According to MACE-MPA-0 (machine-learned potential), orthorhombic Ir2 Ni1 Pt1 (space group Pmm2, orthorhombic) has an elastic Debye temperature θD of 352.5 K.
At the r2SCAN level, RbLiCdSe2 (space group I-4m2) shows an elastic Debye temperature θD of 190.5 K.